Calculated properties

We ran harmonic transition-state theory on optB88-vdW//rev-vdW-DF2 on the dissociation of adsorbed NH3 to adsorbed NH2 and H on Ir(111) with 3.1 preadsorbed acetylacetonate ligands per nm² (1.61 nm² cell, acac: acetylacetonate) (remark: the same calculation in rev-vdW-DF2 missed its lab check on clean surfaces' barriers; the layer rearranges into a higher form than its reference, and a lower one may exist; the layer has a lower arrangement that the search missed; the layer rearranges into a lower form than its reference; the search may have missed a lower arrangement of the layer) and found that its log10 k_fwd (s⁻¹) at 200 °C is 2.7, its log10 k_fwd (s⁻¹) at 300 °C is 4.5 and its log10 k_fwd (s⁻¹) at 400 °C is 5.9.

We ran harmonic transition-state theory on optB88-vdW//rev-vdW-DF2 on the reaction AlH(CH3)2Cl* + CoCl* → Al(CH3)2Cl* + CoHCl* on Al/Co-terminated CoAl(110) (remark: the same calculation in rev-vdW-DF2 missed its lab check on barriers; the program warned about an electronic state; the path may rise further; only an estimate, as no saddle converged) and found that its log10 of the forward rate constant in s⁻¹ at 200 °C, per site at unit coverages is 3.4, its log10 of the forward rate constant in s⁻¹ at 300 °C, per site at unit coverages is 4.8, its log10 of the forward rate constant in s⁻¹ at 400 °C, per site at unit coverages is 5.7 and its 300 °C reverse rate constant per site at unit coverages, log10(k/s⁻¹) is 4.6.